DFT results

Crystal  Symmetry  Method  Bulk modulus B0 [GPa]
SrLuO4  Cm  PBEsol  91